Simulation summary

tetragonal ordered Rb0.5Na0.5PbF3 in #123 by SevenNet-l3i5 (machine-learned potential) (remark: doubtful: it relaxed to a cell whose proportions differ from the given one's by over 8%; without LO-TO splitting) => highest zone-center phonon frequency 417 cm-1
cubic RhMn3N in #221 by PBE => density of states within about 0.2 eV of the Fermi level 1.382 states/eV per atom
Ge2ZrSnO6 in P4/mmm by r2SCAN (remark: doubtful) => hole mass (harmonic mean over directions) 1.516 m_e
orthorhombic ordered MoS1.5Te0.5 in #44, at p = 4 GPa by vdW-DF-cx => calculated smallest direct gap 0.834 eV
tetragonal ZnCaO2 in #115, under biaxial strain of -1.5% in the (001) plane by rigid-ion Morse (force field) (remark: doubtful: it relaxed to a cell whose proportions differ from the given one's by over 8%) => volume 12.7 Å³/atom
BaSrZr2Se6 in P-6m2 by SevenNet-0 (machine-learned potential) => formation energy -1.55 eV/atom
LaAgO2 in R-3m, at 2.5 GPa by PBEsol (remark: without LO-TO splitting) => highest zone-center phonon frequency 598 cm-1
monoclinic ordered Mg0.5Cd0.25Hg0.25Te in #8 by mBJ => hole mass (harmonic mean over directions) 0.381 m_e
Ga2PAs in F-43m by rev-vdW-DF2 (remark: doubtful: it includes the strain energy of another functional's geometry) => energy relative to the P-4m2 order 2.006 meV/atom
rhombohedral NiPdSi4 in #166 by WC => volume 14.7 Å³/atom
Sn2PtS2Se4 in P3m1 by PET-OMAD-S (machine-learned potential) (remark: doubtful: it includes the strain energy of another functional's geometry) => formation energy -0.37 eV/atom
trigonal ordered WSe0.5Te1.5 in #156, at p = 4 GPa by PBE+D3(BJ)-ATM => volume 21.9 Å³/atom